Computed values

Calculations on Cd2 Hg1 Se4 Zn1 (space group Cm) (+2% biaxial strain in the (001) plane) with DFT (PBE) yield a longest Hg bond length in the first coordination shell of 2.729 angstrom and a relative change in the (001) interplanar spacing of -2.286 %.

Calculations on Hg1 Mg1 Te3 Zn1 (space group Imm2) (+2% biaxial strain in the (001) plane) with r2SCAN meta-GGA yield a longest Hg bond length in the first coordination shell of 2.850 angstrom and a relative change in the (001) interplanar spacing of -2.608 %.

Calculations on edgarbaileyite (Hg6Si2O7) (-2% biaxial strain in the (010) plane) with DFT (PBEsol) yield a longest Hg bond length in the first coordination shell of 2.123 angstrom and a relative change in the (010) interplanar spacing of 4.136 %.

Calculations on Cd4 Hg1 Se2 Te3 (space group Imm2) (-0.5% biaxial strain in the (100) plane) with DFT (PBEsol) yield a longest Hg bond length in the first coordination shell of 2.802 angstrom and a relative change in the (100) interplanar spacing of 0.485 %.

With DFT (PBEsol), we obtain for Ga2 Hg2 Mn1 (space group Fmmm) (remark: not the ground state) a longest Hg bond length in the first coordination shell of 2.951 angstrom.

Calculations on Hg2 Mg1 S1 Te2 (space group Imm2) (+2% uniaxial strain along [100]) with DFT (PBEsol) yield a longest Hg bond length in the first coordination shell of 2.814 angstrom and an average transverse strain of -0.848 %.

With DFT (PBEsol), we obtain for Ag2HgSiO4 (space group Pc) (+1.6% uniaxial strain along [010]) a longest Hg bond length in the first coordination shell of 2.434 angstrom and an average transverse strain of -0.742 %.

With DFT (PBE), we obtain for MgHg3S3Se (space group Pm) (+1% biaxial strain in the (001) plane) a longest Hg bond length in the first coordination shell of 2.687 angstrom and a relative change in the (001) interplanar spacing of -1.080 %.